Calculated properties

Formula	System	Functional	Remark	¹⁷O QCC (C_Q) [MHz]
amorphous InGaZnO_x (In/Ga/Zn molar ratio 1/3/2)	O atom (bonded to 1 In, 1 Ga and 1 Zn; 3.68 Å from the defect) at interstitial H (charge +1; as a hydroxyl; nearest metals Ga at 2.4 Å, In at 2.6 Å, Ga at 2.7 Å, Zn at 2.9 Å and Ga at 3.2 Å)	LAK on r2SCAN geometries	such values missed their lab check; a learned potential made the glass	5.42
amorphous InGaZnO_x (In/Ga/Zn molar ratio 4/1/1)	O atom (bonded to 3 In at 2.04 to 2.23 Å), defect-free, quenched sample 6	r2SCAN with semicore states	such values missed their lab check; a learned potential made the glass	5.23
amorphous In-Zn oxide (In:Zn = 1:5)	O atom (bonded to 4 Zn at 1.92 to 2.04 Å) (the lower in coupling of 2 such), defect-free, quenched sample 3	r2SCAN with semicore states	such values missed their lab check; a learned potential made the glass	-2.15
amorphous InGaZnO_x (In/Ga/Zn molar ratio 5/1/6)	O atom (bonded to 1 In and 3 Zn; 2.93 Å from the defect) at an O vacancy with one H 2.7 Å away (charge -1; as H on metal; the missing O was bonded to 1 In, 1 Ga and 1 Zn; the metals nearest to the vacant site are Ga at 1.6 Å, Zn at 1.7 Å, In at 2.3 Å, Zn at 3.2 Å and Zn at 3.7 Å)	LAK on r2SCAN geometries	such values missed their lab check; a learned potential made the glass; it may ionize in a larger cell; metals trap two of the electrons, and in HSE06 such forms are almost never as stable as charge +1	1.25